r2SCAN+rVV10 predicts that interstitial H at the coincidence interface of C54 TiSi2(001) with two sheets of graphene (one solute atom per 0.59 nm², matched at 1:4 surface cells, rotated by 0.1°, graphene strained by -2.8% and -3.4%, with a the shortest axis and c the longest) (remark: the same calculation in r2SCAN missed its lab check; an idealized interface, with no sites tried inside the graphene) has a Rice-Wang change in the work of separation per solute atom (negative if embrittling) (solute on the graphene fracture surface) of 1.69 eV and a change in the work of separation per area (solute on the graphene fracture surface) of 0.46 J/m².
r2SCAN+rVV10 gives the reaction N-H* + Hf(OiPr)4 → N-Hf(OiPr)3* + iPrOH (Hf(OiPr)4 = tetraisopropoxohafnium) at a full inhibitor layer of acetylacetone (enol) (bound by Hacac + NH2* → C5H7O2* + NH3; 3.4 per nm²) on a-Si<sub>3</sub>N<sub>4</sub> with 4.3 NH<sub>2</sub>/nm² and 4.3 NH/nm² (slab cell with a surface area of 1.16 nm²) (remark: not checked against measurements; crowded by its periodic images; from a constrained structure, not a true saddle; its edge-sharing tetrahedra may be unusually reactive; one patch of a glass that a learned potential made; the slab has a lower form) an activation barrier (from the adsorbed state) of 5.43 eV.